First-principles data

Ca-doped wurtzite ZnS with Ca on 4.17% of cation sites, stress-free, one quasi-random Zn46Ca2S48 cell by r2SCAN+rVV10 (remark: not checked against measurements) -> k_t² 1.1 %